DFT results

crystal; symmetry; system; method; remark; result; measured
Sr₂MnHfS₅; Cmc2₁, orthorhombic; for T = 600 K; DFT (r2SCAN); -; "phonon frequency below which 50% of the heat is carried 37 cm⁻¹; phonon frequency below which 90% of the heat is carried 127 cm⁻¹"; -
Ba₂ErRuO₆; Fm3̄m, cubic; -; DFT (r2SCAN); -; "F_vib(50 K) 54 meV atom⁻¹; F_vib(100 K) 52 meV atom⁻¹; F_vib(200 K) 39 meV atom⁻¹; F_vib(298 K) 17 meV atom⁻¹; F_vib(600 K) -87 meV atom⁻¹; F_vib(1000 K) -282 meV atom⁻¹"; -
In₃Se₂; R3̄m, rhombohedral; -; r2SCAN+rVV10; -; cell volume per atom 26 Å3/atom; -
tetragonal KN₃; I4/mcm, tetragonal; -; hybrid DFT (HSE06); -; "optical dielectric constant 2.47; refraction index 1.57; refractive index anisotropy (Δn) 0.227; sub-bandgap reflectance 0.049; optical polarizability 5.11 Å³ per formula unit"; electronic permittivity 2.3, size of the birefringence 0.14 (at 589 nm, approximate value)
4H-ZnSe; -; -; DFT (r2SCAN); -; "k²_max (thickness-shear mode) 0.0 %; maximum e31,f 0.04 C/m2; energy-harvesting figure of merit FOM_max 0.02 GPa"; -
La₂SnO₅; Pbam, orthorhombic; electrons as charge carriers; HSE06+SOC; -; "(PF/τ)_max (300 K, abs(S) ≥ 100 μV/K) 2.7 ×10¹⁰ W/(m K² s); (PF/τ)_max (600 K, abs(S) ≥ 100 μV/K) 10 ×10¹⁰ W/(m K² s); (PF/τ)_max (900 K, abs(S) ≥ 100 μV/K) 24 ×10¹⁰ W/(m K² s)"; -
ordered Mg₀.₇₅Zn₀.₂₅S; P4̄3m, cubic; -; DFT (r2SCAN); signs depend on the cell's orientation; SHG coefficient d14 2.33 pm/V; -
Ca₄Bi₆O₁₃; Amm2, orthorhombic; electrons as charge carriers; r2SCAN+SOC; -; "thermoelectric power (TEP) at 600 K with doping of 1e+18 per cubic centimetre -605 μV/K; thermoelectric power (TEP) at 600 K with doping of 1e+19 per cubic centimetre -407 μV/K; thermoelectric power (TEP) at 600 K with doping of 1e+20 per cubic centimetre -209 μV/K; thermoelectric power (TEP) at 600 K with doping of 1e+21 per cubic centimetre -40 μV/K"; -
CsNa3P4O12·4H2O; Imm2; -; DFT (r2SCAN); -; "√⟨u²⟩ per Cartesian component for Cs at 0 K 0.056 Å; √⟨u²⟩ per Cartesian component for Na at 0 K 0.067 Å; √⟨u²⟩ per Cartesian component for H at 0 K 0.148 Å; √⟨u²⟩ per Cartesian component for P at 0 K 0.046 Å; √⟨u²⟩ per Cartesian component for O at 0 K 0.070 Å"; -
B2 BaTe; -; -; r2SCAN+SOC; The undoped crystal's own electrons and holes change the coefficient by 10 μV/K or more up to 10¹⁸ per cm³ at 900 K, and the second set's often at heavier doping and lower temperature too. Those values hang on the gap, and on giving electrons and holes the same relaxation time. r2SCAN usually makes a gap too narrow. HSE06 gives these bands a gap of 1.42 eV; "intrinsic charge-carrier density (ni, 600 K) 1.2e+15 per cm³; intrinsic charge-carrier density (ni, 900 K) 9.3e+16 per cm³"; -
Ca2MgBiSb; Cmc21; -; r2SCAN+SOC; The undoped crystal's own electrons and holes change the coefficient by 10 μV/K or more up to 10¹⁹ per cm³ at 600 K and up to 10¹⁹ at 900 K, and the second set's often at heavier doping and lower temperature too. Those values hang on the gap, and on giving electrons and holes the same relaxation time. r2SCAN usually makes a gap too narrow. HSE06 gives these bands a gap of 0.35 eV; "intrinsic charge-carrier density (ni, 300 K) 4e+16 per cm³; intrinsic charge-carrier density (ni, 600 K) 1.4e+18 per cm³; intrinsic charge-carrier density (ni, 900 K) 6.1e+18 per cm³"; -
Sr₂MoO₅; P1, triclinic; electrons as charge carriers; r2SCAN+SOC; -; "(PF/τ)_max (300 K) 9.5 ×10¹⁰ W/(m K² s); (PF/τ)_max (600 K) 18 ×10¹⁰ W/(m K² s); (PF/τ)_max (900 K) 24 ×10¹⁰ W/(m K² s)"; -
Ga2TeSeS; Cc; -; r2SCAN and r2SCAN+rVV10; signs depend on the cell's orientation; "Pockels coefficient r21 0.71 pm/V; Pockels coefficient r53 0.66 pm/V; Pockels coefficient r62 0.53 pm/V; Pockels coefficient r31 -0.40 pm/V"; -
Ti₂Se; Pnnm, orthorhombic; -; DFT (r2SCAN); -; ΔHf -0.9 eV/atom; -
2H-CuScO₂; -; p-type conduction; r2SCAN+SOC; -; "(PF/τ)_max (300 K) 49 ×10¹⁰ W/(m K² s); (PF/τ)_max (600 K) 69 ×10¹⁰ W/(m K² s); (PF/τ)_max (900 K) 77 ×10¹⁰ W/(m K² s)"; -
Lu5Y3O12; I212121; -; DFT (r2SCAN); -; "k²_max (thickness-shear mode) 0.0 %; maximum e31,f 0.02 C/m2; energy-harvesting figure of merit FOM_max 0.01 GPa"; -